Calculated properties

tetragonal Sr<sub>2</sub>CoAuC (P4/mmm, #123) was studied in HSE06, where its lowest optical phonon at the zone centre (negative if imaginary) equals 37.91 cm⁻¹. hexagonal PbAt<sub>2</sub> (P6<sub>3</sub>mc, #186) was studied in r²SCAN+rVV10, where its volume equals 45 Å³/atom.